| formula | symmetry | case | method | remark | result |
|---|---|---|---|---|---|
| Rh3Cu | #166 | (11-20)-oriented surface, thickness t = 8.0 Å | DFT-LDA | - | mean density of states in a window of roughly ±0.2 eV centred on E_F 1.452 states/eV per atom |
| Ti3WGeSi7 | #3 | V_Si[0] center (site 6 of 7), pure-element reservoirs, 36-atom supercell | r²SCAN+SOC | doubtful: it includes the strain energy of another functional's geometry | formation energy E_f 2.1 eV |